Computed values

cubic Ru₃OsSi₄ [#229] was studied in PET-OMAD-S (machine-learned potential), where its modulus of rigidity (Hill average) equals 117.7 GPa, its Young's modulus (Voigt–Reuss–Hill average) equals 306.3 GPa, its ω_max(Γ) of the simulation cell equals 317.7 cm^-1, its ΔE_mix vs. Pm3̄m OsSi and Pm3̄m RuSi equals 2.227 meV atom⁻¹, its Poisson's ratio from the Hill-averaged bulk and shear moduli equals 0.302 and its polycrystalline longitudinal elastic wave velocity vl equals 6.393 km s⁻¹. MgZn2S3 [I-4m2] was studied in revPBE (remark: doubtful: it includes the strain energy of another functional's geometry), where its E_f equals -0.95 eV atom⁻¹.